{"formula": "KZnP", "sg": "P63/mmc", "case": "temperature: 300", "xc": "Boltzmann equation in PBEsol", "mean κL at 300 K (BTE, PBEsol) [W m⁻¹ K⁻¹]": 5.41}
{"formula": "tetragonal NaMgAs", "sg": "P4/nmm, No. 129", "case": "temperature: 300", "xc": "Boltzmann equation in PBEsol", "mean κL at 300 K (BTE, PBEsol) [W m⁻¹ K⁻¹]": 2.29, "lattice thermal conductivity along the least conductive direction at 300 K (BTE, PBEsol) [W m⁻¹ K⁻¹]": 1.45, "lattice thermal conductivity anisotropy κ_max/κ_min at 300 K (PBEsol, BTE)": 1.88, "average fractional linewidth Γ/ω at T = 300 K from the phonon BTE with PBEsol force constants [%]": 5.2, "fraction of lattice thermal conductivity due to wave-like tunneling at 300 K from the Boltzmann transport equation with PBEsol [%]": 6}